## rock-salt EuTe [Fm-3m]
revPBE+D3 results
remark: the same as without the splitting, since it is a metal in revPBE+D3
maximum Gamma-point phonon wavenumber with the LO-TO correction: 125 cm^-1
expt.: EuTe (phase not stated): zone-centre LO phonon 145 cm⁻¹ (1.8 K, resonant Raman scattering)

## tetragonal BiOCl
r2SCAN results
maximum Gamma-point phonon wavenumber with the LO-TO correction: 538 cm^-1

## ZnAl2O4 spinel [Fd-3m]
r2SCAN results
maximum Gamma-point phonon wavenumber with the LO-TO correction: 830 cm^-1

## eskolaite (Cr2O3)
PBEsol+U, on the crystal relaxed again in that results
maximum Gamma-point phonon wavenumber with the LO-TO correction: 713 cm^-1

## scheelite-type SrMoO4 [I41/a]
r²SCAN0 results
maximum Gamma-point phonon wavenumber with the LO-TO correction: 960 cm^-1

## perovskite KMgF3 [Pm-3m]
r2SCAN results
maximum Gamma-point phonon wavenumber with the LO-TO correction: 565 cm^-1

## palmierite-type Ba3V2O8
PBEsol, harmonic, on the crystal relaxed again in that results
maximum Gamma-point phonon wavenumber with the LO-TO correction: 922 cm^-1

## EuPd2Si2 [I4/mmm]
r²SCAN+D3 results
remark: the same as without the splitting, since it is a metal in r²SCAN+D3
maximum Gamma-point phonon wavenumber with the LO-TO correction: 374 cm^-1

## SrFe2As2 [I4/mmm]
revPBE+D3 results
remark: the same as without the splitting, since it is a metal in revPBE+D3
maximum Gamma-point phonon wavenumber with the LO-TO correction: 303 cm^-1

## kyawthuite (BiSbO4) [C2/c]
RPBE results
maximum Gamma-point phonon wavenumber with the LO-TO correction: 691 cm^-1

## ZrSiS [P4/nmm]
revPBE results
remark: the same as without the splitting, since it is a metal in revPBE
maximum Gamma-point phonon wavenumber with the LO-TO correction: 336 cm^-1

## Na2Ti3O7 [P21/m]
PBE results
maximum Gamma-point phonon wavenumber with the LO-TO correction: 911 cm^-1

## spinel HgCr2S4
r²SCAN+D4 results
remark: with HSE06's ε∞
maximum Gamma-point phonon wavenumber with the LO-TO correction: 389 cm^-1

## Ba2CuTeO6 [C2/m]
HSE06+D3 results
maximum Gamma-point phonon wavenumber with the LO-TO correction: 782 cm^-1

## monoclinic CuO [C2/c]
PBEsol results
remark: the same as without the splitting, since it is a metal in PBEsol
maximum Gamma-point phonon wavenumber with the LO-TO correction: 541 cm^-1

## delafossite CuInO2 [R-3m]
PBE0 results
maximum Gamma-point phonon wavenumber with the LO-TO correction: 724 cm^-1

## scheelite LiYF4
r2SCAN results
maximum Gamma-point phonon wavenumber with the LO-TO correction: 597 cm^-1

## 211 MAX phase Ta2AlC
revTPSS results
remark: the same as without the splitting, since it is a metal in revTPSS
maximum Gamma-point phonon wavenumber with the LO-TO correction: 685 cm^-1

## orthorhombic Bi2S3
PBE results
maximum Gamma-point phonon wavenumber with the LO-TO correction: 289 cm^-1

## AgAuTe4 [P2/c]
optB88-vdW results
remark: the same as without the splitting, since it is a metal in optB88-vdW
maximum Gamma-point phonon wavenumber with the LO-TO correction: 159 cm^-1

## Cu3N [Pm-3m]
r²SCAN0 results
maximum Gamma-point phonon wavenumber with the LO-TO correction: 699 cm^-1
long-wavelength LO phonon frequency ωLO: 700 cm^-1

## delafossite CuGaO2
r2SCAN results
maximum Gamma-point phonon wavenumber with the LO-TO correction: 755 cm^-1

## NaCl-type InTe
vdW-DF-cx results
remark: the same as without the splitting, since it is a metal in vdW-DF-cx
maximum Gamma-point phonon wavenumber with the LO-TO correction: 91.5 cm^-1

## huebnerite MnWO4
PBEsol, harmonic, on the crystal relaxed again in that results
maximum Gamma-point phonon wavenumber with the LO-TO correction: 784 cm^-1

## BiTeI [P3m1]
B3LYP results
remark: it relaxed far from the starting structure
maximum Gamma-point phonon wavenumber with the LO-TO correction: 146 cm^-1

## orthorhombic NdGaO3
r²SCAN+D4 results
maximum Gamma-point phonon wavenumber with the LO-TO correction: 704 cm^-1

## orthorhombic K2SO4
r2SCAN results
maximum Gamma-point phonon wavenumber with the LO-TO correction: 1175 cm^-1

## Sn4As3 [R-3m]
HSE06+D3 results
remark: the same as without the splitting, since it is a metal in HSE06+D3
maximum Gamma-point phonon wavenumber with the LO-TO correction: 181 cm^-1

## Mg3Al2Si3O12 [Ia-3d]
PBE0 results
maximum Gamma-point phonon wavenumber with the LO-TO correction: 1075 cm^-1

## carobbiite (KF)
PBE+D3 results
maximum Gamma-point phonon wavenumber with the LO-TO correction: 315 cm^-1
long-wavelength LO phonon frequency ωLO: 315 cm^-1
expt.: zone-centre LO phonon 330 cm⁻¹

## orthorhombic PdSe2 [Pbca]
PBE0 results
maximum Gamma-point phonon wavenumber with the LO-TO correction: 286 cm^-1

## rutile SnO2
revPBE+D3 results
maximum Gamma-point phonon wavenumber with the LO-TO correction: 732 cm^-1